Formula  Symmetry  System  Method  Work function Φ [eV]
Ca5Pd2In  I4/mcm  (101) surface, ending in Ca over Pd  r2SCAN meta-GGA  2.8
lanthanum magnesium palladium germanide LaMgPd2Ge2  #164  (10-12) surface, outermost layer Ge, subsurface LaMgPd2  r2SCAN meta-GGA  4.0
Zr5Sn3Se  P63/mcm  (0001) surface, ending in Zr2Se over Zr3Sn3  r2SCAN meta-GGA  3.1
Sc-Mn-Ru compound Sc2Mn3Ru  #12  (20-1) surface, outermost layer Mn2Ru, subsurface Sc  r2SCAN meta-GGA  4.2
chromium germanium carbide MAX phase(10-11) slab  #194  outermost layer Cr, subsurface C  r2SCAN meta-GGA  4.4
Zr4NbC4  I4/m  (110) surface, ending in Nb over ZrC  r2SCAN meta-GGA  2.8
Magnéli phase tetravanadium heptoxide(134) slab  -  outermost layer 3 O (out of 7 O), subsurface a half-occupied layer of V, 4 O (out of 7 O) and 7 O  r2SCAN meta-GGA  4.5
ZnGeAsP(0001) slab  #160  outermost layer As, subsurface Ge  r2SCAN meta-GGA  5.4
magnesium iridium boride Mg10Ir19B16  #217  (100) surface, outermost layer 2 B, subsurface 2 B and 2 Ir  r2SCAN meta-GGA  4.7
MoCr2MnAl2  P4mm  (001) surface, ending in Al over Mn  r2SCAN meta-GGA  4.2
Y3Mg2Ir2PdZn(011) slab  #38  outermost layer YMgPd, subsurface Zn  r2SCAN meta-GGA  3.4
LaMo6Se4S4  P1  (001) surface, ending in Se over MoSeS  r2SCAN meta-GGA  5.3
MgZn2-type SmRu2(10-11) slab  -  outermost layer Ru, subsurface SmRu  r2SCAN meta-GGA  3.3
Mn-Fe-Al compound MnFeAl2  #47  (010) surface, outermost layer 2 Al, subsurface MnFe  r2SCAN meta-GGA  3.6
Y-Sc-Rh compound Y2Sc3Rh2  #12  (100) surface, outermost layer Sc, subsurface Sc and YRh  r2SCAN meta-GGA  3.1
Ni4Al3Ge  R3  (11-20) surface, ending in half a plane of Al over Al and NiGe  r2SCAN meta-GGA  4.3
VTc  Pm-3m  (111) surface, ending in Tc over V  r2SCAN meta-GGA  4.1
SrMg9Ga3  C2/m  (021) surface, ending in Mg over Mg and MgGa3  r2SCAN meta-GGA  3.5
YbAg2  I4/mmm  (101) surface, ending in half a plane of Ag over Yb  r2SCAN meta-GGA  3.3
yttrium silver silicide YAg2Si2  #139  (001) surface, outermost layer 2 Ag, subsurface Si  r2SCAN meta-GGA  4.3
thulium molybdenum carbide Tm2Mo2C3  #12  (100) surface, outermost layer Tm, subsurface Mo  r2SCAN meta-GGA  4.1
Y-Mg compound Y3Mg5  #65  (001) surface, outermost layer YMg3, subsurface Y2Mg2  r2SCAN meta-GGA  3.4
Sc-Pt-Zn compound ScPtZn  #63  (130) surface, outermost layer Pt, subsurface Sc  r2SCAN meta-GGA  3.8
titanium silicide Ti5Si4  #62  (010) surface, outermost layer Si, subsurface Ti  r2SCAN meta-GGA  5.1
La4Se3S(010) slab  #65  outermost layer La2SeS, subsurface La  r2SCAN+rVV10  2.1
SbTeSe3(001) slab  #11  outermost layer a half-occupied layer of Se, subsurface Te  r2SCAN+rVV10  4.6
LaPtIn  P-62m  (11-21) surface, ending in 2 Pt over 2 La  r2SCAN meta-GGA  3.3
La-Mg-Pd compound La2MgPd2  #127  (110) surface, outermost layer Pd, subsurface La2Pd2  r2SCAN meta-GGA  3.8
molybdenum nickel phosphide MoNiP8  #163  (10-11) surface, outermost layer 2 P, subsurface P  r2SCAN meta-GGA  4.6
zirconium iridium silicide ZrIrSi  #62  (101) surface, outermost layer ZrSi, subsurface Zr  r2SCAN meta-GGA  3.7
L21 Pd2TiAl(111) slab  -  outermost layer Pd, subsurface Al  r2SCAN meta-GGA  4.0
titanium ruthenium oxide TiRu3O8  #71  (011) surface, outermost layer 2 O, subsurface TiRu  r2SCAN meta-GGA  6.2